At the HSE06+D3(BJ) level, CuC2NH2Br (P-1, No. 2) (ε_biax = +2.4% in the (010) plane, all other strains zero) shows a lowest optical phonon frequency at Γ (imaginary shown as negative) of 43.18 cm^-1.
According to r²SCAN, Hf2N (P-3m1) has a lowest optical phonon frequency at Γ (imaginary shown as negative) of 113.8 cm^-1, a basal-plane resistivity due to electron-phonon scattering at room temperature of 44.10 micro-ohm cm, a 300 K lattice-scattering resistivity along c of 38.24 micro-ohm cm, a λe-ph of 0.609 and an electronic mean free path ℓ at room temperature of 3.212 nm.
According to MACE-MPA-0 (machine-learned potential), SrPbS2O8 (P-3m1, No. 164) has a lowest optical phonon frequency at Γ (imaginary shown as negative) of -81.69 cm^-1.
According to HSE, CaAuLi (Imm2, No. 44) (external pressure of 4.5 GPa) has a lowest optical phonon frequency at Γ (imaginary shown as negative) of 58.59 cm^-1.
According to PET-MAD-S 1.6 (machine-learned potential), Ti2CSi MAX phase (ε_biax = +1.5% in the (0001) plane, all other strains zero) has a lowest optical phonon frequency at Γ (imaginary shown as negative) of 117.3 cm^-1.
According to GGA-PBEsol, Mn2CoZn (P4mm, No. 99) ((100) in-plane biaxial strain of -1.5%) (remark: doubtful) has a lowest optical phonon frequency at Γ (imaginary shown as negative) of 165.1 cm^-1.
According to HSE, Hg2MgZn3S6 (Cm, No. 8) ([001]–[010] shear strain: +6.75%) has a lowest optical phonon frequency at Γ (imaginary shown as negative) of 26.78 cm^-1.
At the GGA-PBEsol level, In2GaAlAs3P (Cm) (+1% biaxial strain in the (001) plane) shows a lowest optical phonon frequency at Γ (imaginary shown as negative) of 50.25 cm^-1.
According to r²SCAN, La2GaCoO6 (R-3) (on the lattice of La2InGaO6) has a lowest optical phonon frequency at Γ (imaginary shown as negative) of -438.7 cm^-1.
According to HISS, SrFe2C2 (I4/mmm, No. 139) has a lowest optical phonon frequency at Γ (imaginary shown as negative) of -278.2 cm^-1.
At the MACE-MPA-0 (machine-learned potential) level, Mg2AlIn3O8 (R-3m, No. 166) shows a lowest optical phonon frequency at Γ (imaginary shown as negative) of 80.26 cm^-1.
According to HSE, SrFe2SiP (I4mm, No. 107) has a lowest optical phonon frequency at Γ (imaginary shown as negative) of 141.7 cm^-1.
At the GGA-PBEsol level, Cr3N2 (R-3m, No. 166) (remark: doubtful) shows a lowest optical phonon frequency at Γ (imaginary shown as negative) of 115.5 cm^-1.
According to GGA-PBEsol, LiNaGeF6 (P312) has a lowest optical phonon frequency at Γ (imaginary shown as negative) of 117.0 cm^-1, a mean high-frequency relative permittivity of 1.975, a polarization-averaged long-wavelength refractive index of 1.405 and a ne − no of -0.027.
At the LDA+SOC level, Na2ThP2 (P-3m1, No. 164) shows a lowest optical phonon frequency at Γ (imaginary shown as negative) of 126.2 cm^-1.
According to r2SCAN+rVV10, CaGe3S4 (Pm) (-1.2% biaxial strain in the (010) plane) (remark: doubtful: this method may have relaxed the cell to another structure than the given one) has a lowest optical phonon frequency at Γ (imaginary shown as negative) of 53.15 cm^-1.
According to GGA-PBEsol, WRh2Cu (I4/mmm) has a lowest optical phonon frequency at Γ (imaginary shown as negative) of 139.8 cm^-1, a basal-plane resistivity due to electron-phonon scattering at room temperature of 11.05 micro-ohm cm, a 300 K lattice-scattering resistivity along c of 7.046 micro-ohm cm, a λe-ph of 0.234 and an electronic mean free path ℓ at room temperature of 11.51 nm.
At the SevenNet-l3i5 (machine-learned potential) level, LaRu2Zn3 (P6/mmm, No. 191) shows a lowest optical phonon frequency at Γ (imaginary shown as negative) of -71.10 cm^-1.
According to HISS, MgRuGa (Pmmm) (+0.8% biaxial strain in the (100) plane) has a lowest optical phonon frequency at Γ (imaginary shown as negative) of 153.4 cm^-1.
According to PET-OMat-S (machine-learned potential), LaAgCu4 (F-43m, No. 216) has a lowest optical phonon frequency at Γ (imaginary shown as negative) of 90.16 cm^-1.
At the GGA-PBEsol level, Mo2PtNi (Cmmm, No. 65) shows a lowest optical phonon frequency at Γ (imaginary shown as negative) of 78.67 cm^-1.
At the GGA-PBEsol level, AgCuCdSiSe4 (I-4, No. 82) (fixed AgCuZnSiSe4 cell) shows a lowest optical phonon frequency at Γ (imaginary shown as negative) of 20.02 cm^-1.
At the GGA-PBEsol level, CsK2Bi (Fm-3m, No. 225) shows a lowest optical phonon frequency at Γ (imaginary shown as negative) of 41.16 cm^-1.
According to HSE12, Y3LiCu2 (P4/mmm) has a lowest optical phonon frequency at Γ (imaginary shown as negative) of 64.64 cm^-1.
At the HSE level, Nb5Zn (Cmmm, No. 65) shows a lowest optical phonon frequency at Γ (imaginary shown as negative) of 105.7 cm^-1.
At the r²SCAN level, MgP4 (P2_1/c, No. 14) (external pressure of 7.5 GPa) shows a lowest optical phonon frequency at Γ (imaginary shown as negative) of 136.5 cm^-1.
At the r²SCAN level, Cu2GeSSe2 (Cmc2_1, No. 36) ((010) in-plane biaxial strain of +2.4%) shows a lowest optical phonon frequency at Γ (imaginary shown as negative) of 56.06 cm^-1.
At the r²SCAN level, Ba2CuO3 (Immm) (+1.5% biaxial strain in the (001) plane) shows a lowest optical phonon frequency at Γ (imaginary shown as negative) of 86.68 cm^-1.
According to PET-MAD-S 1.6 (machine-learned potential), MgNiTh2N4 (Pmm2) has a lowest optical phonon frequency at Γ (imaginary shown as negative) of 75.12 cm^-1.
According to HSE, Hf2WN (Immm, No. 71) has a lowest optical phonon frequency at Γ (imaginary shown as negative) of 105.7 cm^-1.
According to GGA-PBEsol, La2GeMoO8 (I-4) (+1.6% biaxial strain in the (001) plane) has a lowest optical phonon frequency at Γ (imaginary shown as negative) of 80.06 cm^-1, a mean high-frequency relative permittivity of 4.738, a polarization-averaged long-wavelength refractive index of 2.177 and a ne − no of -0.058.
According to r²SCAN, KNaBa2Br6 (R3, No. 146) (ε_biax = +1.5% in the (0001) plane, all other strains zero) has a lowest optical phonon frequency at Γ (imaginary shown as negative) of 42.61 cm^-1, a mean high-frequency relative permittivity of 2.623, a polarization-averaged long-wavelength refractive index of 1.620 and a ne − no of -0.010.